DFT results

[r²SCAN+U] ZnNi2O4 in I41/amd: volume = 9.9 Å³ per atom
[DFT-r2SCAN] NiSiS in Pca2_1: volume = 13.9 Å³ per atom
[DFT-r2SCAN] YCoNi2 in R-3m: volume = 14.3 Å³ per atom
[DFT-r2SCAN] LiRuB in Pbcm: volume = 12.6 Å³ per atom
[DFT-r2SCAN] Ni6AuZnN2 in Fm-3m: volume = 10.7 Å³ per atom
[DFT-r2SCAN] MnTaAsO2 in Cmcm: volume = 16.5 Å³ per atom
[DFT-r2SCAN] YScCu2Ga in P4_2/mnm: volume = 18.3 Å³ per atom
[DFT-r2SCAN] Ba2TbVO6 in Fm-3m: volume = 14.2 Å³ per atom